DFT results

r²SCAN with HSE06 band edges predicts that a Ba/InAlAs₂(001) Schottky contact (remark: this method failed a lab check: a barrier's change between two contacts on one III–V crystal; this method failed a lab check: a barrier's change between two nitrides or other such compounds on Si or Ge) has a Schottky barrier Φ_n of 0.46 eV and a Schottky barrier Φ_p of 0.90 eV.
r²SCAN with hybrid band edges gives a film of a-Zr₀.₈Dy₀.₂O₁.₉ on GaN (remark: a learned potential made the glass; this method failed a lab check: barrier for electrons; 4f levels left out) a conduction-edge offset (barrier for electrons) of 1.168 eV.
r²SCAN with hybrid band edges predicts that a film of a-Sc₀.₇Ta₀.₃O₁.₈ on Si (remark: a learned potential made the glass; this method failed its lab check) has a conduction-edge offset (barrier for electrons) of 1.143 eV.
r²SCAN+rVV10 with HSE06 band edges gives the tetragonal TiAlN₂(001) [rock salt (100)]/tetragonal Pb₂ZrTiO₆(110) [perovskite (100)] interface (remark: this method failed a lab check: a barrier's change between two metals on one substrate) a Schottky barrier Φ_n of 0.30 eV.
r²SCAN+rVV10 with HSE06 band edges predicts that the tetragonal VNi₃(001)/tetragonal PbClF(001) interface (remark: this method failed a lab check: a barrier's change between two metals on one substrate) has a Schottky barrier Φ_n of 0.76 eV.
r²SCAN with hybrid band edges predicts that amorphous Al0.8Si0.2O0.36N0.83 on GaN (remark: a learned potential made the glass; this method failed a lab check: barrier for electrons) has a conduction-edge offset (barrier for electrons) of 2.039 eV.
r²SCAN+rVV10 with HSE06 band edges gives the tetragonal HfSiS(001)/CdSb-type ZnAs(100) interface (remark: this method failed a lab check: a barrier's change between two metals on one substrate) a Schottky barrier Φ_n of 0.30 eV and a Schottky barrier Φ_p of 0.61 eV.
r²SCAN with HSE06 band edges gives Sr on AlGaAs2(001) (remark: this method failed a lab check: a barrier's change between two contacts on one III–V crystal; this method failed a lab check: a barrier's change between two nitrides or other such compounds on Si or Ge) a Schottky barrier Φ_n of 0.64 eV and a Schottky barrier Φ_p of 1.09 eV.